SCAN gives scheelite-type yttrium orthovanadate (remark: doubtful: it includes the strain energy of another functional's geometry) a relative total energy (I41/amd phase taken as zero) of 17.76 meV atom⁻¹.
TPSS predicts that SrSi2 [P-3m1] (remark: doubtful: it includes the strain energy of another functional's geometry) has a relative total energy (I41/amd phase taken as zero) of 3.10 meV atom⁻¹.
vdW-DF2 gives LaVO4 (lanthanum vanadate) [I41/a, #88] (initial symmetry I41/a) a relative total energy (I41/amd phase taken as zero) of 15.35 meV atom⁻¹.